Calculated properties

We ran rMS-RPBEl on LaIrPd (Imma) and found that its N(E) within ~0.2 eV of EF is 0.662 states/eV per atom.
When TaRuCo2 (I4/mmm) (under biaxial strain of +1.6% in the (001) plane, other dimensions fixed) is calculated with DFT (PBEsol), the N(E) within ~0.2 eV of EF is 0.923 states/eV per atom, the ⟨vF⟩ is 2.728 10⁵ m/s, the strain energy is 12.66 meV/atom and the mean in-plane stress (negative in compression) is 9.682 GPa.
When LaAuO3 (Pm-3m) is calculated with MS-PBEl, the N(E) within ~0.2 eV of EF is 0.149 states/eV per atom.
We ran HSEsol on WRh3 (P63/mmc) and found that its N(E) within ~0.2 eV of EF is 0.547 states/eV per atom.
We ran DFT (PBEsol) on B2 PdCu (Pm-3m) and found that its N(E) within ~0.2 eV of EF is 0.994 states/eV per atom and its ⟨vF⟩ is 3.015 10⁵ m/s.
We ran HSE12s on L12 TiPd3 (uniaxially strained by -3.6% along [111], zero transverse strain) and found that its N(E) within ~0.2 eV of EF is 0.234 states/eV per atom and its ⟨vF⟩ is 5.370 10⁵ m/s.
When Hf2MoAs6 (C222) is calculated with r2SCAN meta-GGA (remark: doubtful), the N(E) within ~0.2 eV of EF is 0.509 states/eV per atom.
We ran AM05 on Ti5WRu4 (P4/mmm) and found that its N(E) within ~0.2 eV of EF is 0.458 states/eV per atom.
When Ti2ZrRuN4 (P-6m2) (P = 3 GPa) is calculated with r2SCAN meta-GGA, the N(E) within ~0.2 eV of EF is 0.712 states/eV per atom.
We ran DFT (PBEsol) on BaCu4Sb2 (R-3m) and found that its N(E) within ~0.2 eV of EF is 0.364 states/eV per atom.
We ran HSE06 hybrid DFT on ordered Ta0.5Nb0.5C (P-6m2) (P = 10 GPa) and found that its N(E) within ~0.2 eV of EF is 0.272 states/eV per atom and its ⟨vF⟩ is 7.027 10⁵ m/s.
When Mn2Rh3Sb (P-3m1) (+3% (0001) biaxial strain) is calculated with mBEEF, the N(E) within ~0.2 eV of EF is 0.307 states/eV per atom, the degree of spin polarisation around EF is 73.38 % and the highest spin magnetic moment among all atomic sites is 4.092 Bohr magnetons.
When Mo2GaC MAX phase (P63/mmc) (uniaxial strain ε = -0.75% along [11-20]) is calculated with DFT (PBEsol), the N(E) within ~0.2 eV of EF is 0.562 states/eV per atom, the strain energy is 0.538 meV/atom and the tension-positive uniaxial stress is -1.599 GPa.
We ran DFT (PBEsol) on Ir2Co5Ni3 (P3m1) and found that its N(E) within ~0.2 eV of EF is 1.196 states/eV per atom, its degree of spin polarisation around EF is -33.39 % and its highest spin magnetic moment among all atomic sites is 1.740 Bohr magnetons.
When hexagonal magnesium diboride is calculated with r2SCAN meta-GGA, the N(E) within ~0.2 eV of EF is 0.218 states/eV per atom and the ⟨vF⟩ is 8.812 10⁵ m/s.
When CsCl-type iron monosilicide (uniaxial strain ε = -0.5% along [001]) is calculated with N12, the N(E) within ~0.2 eV of EF is 0.389 states/eV per atom, the strain energy is 0.395 meV/atom and the tension-positive uniaxial stress is -2.007 GPa.
We ran LAK on Ni2CoCuSn4 (P-3m1) and found that its N(E) within ~0.2 eV of EF is 0.545 states/eV per atom.
When Zr4CrN5 (R-3m) is calculated with DFT (PBEsol), the N(E) within ~0.2 eV of EF is 0.311 states/eV per atom, the degree of spin polarisation around EF is -15.29 % and the highest spin magnetic moment among all atomic sites is 1.800 Bohr magnetons.
We ran r2SCAN meta-GGA on TaMo2C2 (R-3m) and found that its N(E) within ~0.2 eV of EF is 0.459 states/eV per atom.
When FePdS2 (P-6m2) (on the lattice of VPdS2) is calculated with r2SCAN meta-GGA, the N(E) within ~0.2 eV of EF is 0.582 states/eV per atom, the ⟨vF⟩ is 3.769 10⁵ m/s, the degree of spin polarisation around EF is 24.93 %, the Hill shear modulus is 43.58 GPa, the E_VRH is 112.8 GPa and the second-order elastic constant C11 is 124.6 GPa.
When carborundum (SiC) (P-4m2) is calculated with HSE06 hybrid DFT, the N(E) within ~0.2 eV of EF is 0.174 states/eV per atom.
When Pt3Al (Pm-3m) is calculated with vdW-DF3-opt2, the N(E) within ~0.2 eV of EF is 0.689 states/eV per atom and the ⟨vF⟩ is 3.877 10⁵ m/s.
When CoPtNi6 (P-6m2) is calculated with HISS, the N(E) within ~0.2 eV of EF is 0.241 states/eV per atom, the degree of spin polarisation around EF is -17.45 % and the highest spin magnetic moment among all atomic sites is 2.018 Bohr magnetons.
We ran DFT (PBEsol) on GdYIn2Al4 (P4/mmm) and found that its N(E) within ~0.2 eV of EF is 0.434 states/eV per atom, its degree of spin polarisation around EF is -13.47 %, its Hill shear modulus is 55.86 GPa, its E_VRH is 133.3 GPa, its second-order elastic constant C11 is 143.1 GPa and its second-order elastic constant C12 is 42.20 GPa.
When PtPdGe2 (Pmn21) (+1.5% biaxial strain in the (001) plane, other dimensions held) is calculated with LAK, the N(E) within ~0.2 eV of EF is 0.248 states/eV per atom.
We ran HSE06 hybrid DFT on Sc2CuGa3 (P3m1) and found that its N(E) within ~0.2 eV of EF is 0.167 states/eV per atom, its Hill shear modulus is 71.18 GPa, its E_VRH is 169.5 GPa, its second-order elastic constant C11 is 194.5 GPa, its second-order elastic constant C12 is 62.03 GPa and its second-order elastic constant C13 is 40.81 GPa.
We ran HISS+SOC on Zr3TiNb2Ge4 (Amm2) and found that its N(E) within ~0.2 eV of EF is 0.327 states/eV per atom.
We ran BLYP on MgPd5Sn (P4/mmm) and found that its N(E) within ~0.2 eV of EF is 0.567 states/eV per atom.
When V8Al (Immm) is calculated with DFT (PBEsol) (remark: doubtful: it relaxed to a cell whose proportions differ from the given one's by over 8%), the N(E) within ~0.2 eV of EF is 1.338 states/eV per atom.
When Ca2Al3Ga5 (C222) is calculated with HSE12+SOC, the N(E) within ~0.2 eV of EF is 0.186 states/eV per atom.
When Pt2Co3Si4 (P3m1) is calculated with AM05, the N(E) within ~0.2 eV of EF is 0.589 states/eV per atom.
We ran TM on CrPt4Ni3 (I4/mmm) (uniaxially strained by -3.6% along [001], zero transverse strain) and found that its N(E) within ~0.2 eV of EF is 1.125 states/eV per atom, its degree of spin polarisation around EF is -13.41 % and its highest spin magnetic moment among all atomic sites is 2.192 Bohr magnetons.